Simulation summary

Crystal & System & Theory & Result \\
\hline
gaseous Co(CO)(NO)(NCMe)⁺ & doublet, cation of: (acetonitrile)(carbonyl)(nitrosyl)cobalt & ωB97X-D3(BJ) & Hirshfeld spin population on the nitrosyl ligand -0.86; Hirshfeld spin population on the acetonitrile ligand 0.03 \\
gaseous Co(CO)(NO)(CNMe)⁺ & doublet, cation of: carbonyl(methyl isocyanide)(nitrosyl)cobalt & ωB97X-D3(BJ) & Hirshfeld spin population on the nitrosyl ligand -0.82; Hirshfeld spin population on the methyl isocyanide ligand 0.02 \\